Calculated properties

r2SCAN with semicore states run on amorphous InGaZnO4 of low density (5.53 g/cm³), O atom (bonded to 2 In and 2 Zn at 1.91 to 2.25 Å), defect-free, quenched sample 1 (remark: such values missed their lab check; a learned potential made the glass; the sign means little, as η is near 1) finished: quadrupole coupling C_Q of ¹⁷O = -1.85 MHz